Simulation summary

At the DFT-r2SCAN level, GdO<sub>3</sub>Ru (Pnma) shows an energy of formation of -2.38 eV/atom.
At the DFT-r2SCAN level, Ga<sub>2</sub>Pt<sub>8</sub>Sb (C2/m) shows an energy of formation of -0.36 eV/atom.
At the r2SCAN+rVV10 level, BrCl<sub>5</sub>Cs<sub>2</sub>Os (I4mm) shows an energy of formation of -1.48 eV/atom.
At the DFT-r2SCAN level, RhSc<sub>2</sub>Zn (P4/mmm) shows an energy of formation of -0.73 eV/atom.
At the DFT-r2SCAN level, Ge<sub>4</sub>Mn<sub>4</sub>YZr (P4/mmm) shows an energy of formation of -0.48 eV/atom.
At the DFT-r2SCAN level, Co<sub>3</sub>Hf<sub>2</sub>Ir (R-3m) shows an energy of formation of -0.48 eV/atom.
According to r2SCAN+rVV10, Cr<sub>2</sub>PdTe<sub>4</sub> (Fd-3m) has an energy of formation of -0.37 eV/atom.
According to DFT-r2SCAN, GeRu<sub>2</sub>Si (P4/mmm) has an energy of formation of -0.42 eV/atom.
At the DFT-r2SCAN level, Pt<sub>4</sub>RhTa (C2/m) shows an energy of formation of -0.52 eV/atom.
According to r2SCAN+rVV10, RbCePdTe3 (P21/m) has an energy of formation of -1.11 eV/atom.
According to r2SCAN+rVV10, C<sub>6</sub>H<sub>14</sub>Cl<sub>2</sub>MnN<sub>2</sub>O<sub>4</sub> (P2<sub>1</sub>) has an energy of formation of -0.63 eV/atom.
According to DFT-r2SCAN, barium tin tetrafluoride (Amm2) has an energy of formation of -3.26 eV/atom.
At the r2SCAN+rVV10 level, Br<sub>6</sub>Cs<sub>3</sub>Hg (Cmc2<sub>1</sub>) shows an energy of formation of -1.37 eV/atom.
At the r2SCAN+rVV10 level, AsBi<sub>2</sub>Te<sub>6</sub>Tl<sub>3</sub> (C2/m) shows an energy of formation of -0.26 eV/atom.
At the r2SCAN+rVV10 level, BaS<sub>2</sub>Sn (Pm) shows an energy of formation of -1.52 eV/atom.
According to DFT-r2SCAN, GeS<sub>3</sub>Y<sub>4</sub> (I4/mmm) has an energy of formation of -2.04 eV/atom.